With PET-OMat-S (machine-learned potential), we obtain for tetragonal Fe₂PtPd (space group P4/mmm, No. 123) (remark: without LO-TO splitting) a top zone-centre optical mode of 287 cm⁻¹. With MACE-MPA-0 (machine-learned potential), we obtain for orthorhombic CaPtAl (space group Pbcm, No. 57) (remark: without LO-TO splitting) a top zone-centre optical mode of 328 cm⁻¹. With PBEsol, we obtain for rhombohedral NiAgAl₃ (space group R3m, No. 160) (remark: without LO-TO splitting) a top zone-centre optical mode of 354 cm⁻¹. With PET-OMat-S (machine-learned potential), we obtain for cubic Hf₂Ru₆C (space group Fm3̄m, No. 225) (remark: without LO-TO splitting) a top zone-centre optical mode of 573 cm⁻¹. With PBEsol, we obtain for orthorhombic Sc₆Ag₅Sn (space group Immm, No. 71) (remark: without LO-TO splitting) a top zone-centre optical mode of 228 cm⁻¹. Calculations on orthorhombic PdCu₅Zn₆ (space group Cmmm, No. 65) with PET-MAD-S 1.6 (machine-learned potential) (remark: without LO-TO splitting) yield a top zone-centre optical mode of 217 cm⁻¹. Calculations on InGaSeTe (space group P3m1) with PET-MAD-S 1.6+D3(BJ) (machine-learned potential) (remark: without LO-TO splitting) yield a top zone-centre optical mode of 252 cm⁻¹. With MACE-MPA-0 (machine-learned potential), we obtain for tetragonal FeIr₈ (space group I4/mmm, No. 139) (remark: without LO-TO splitting) a top zone-centre optical mode of 198 cm⁻¹.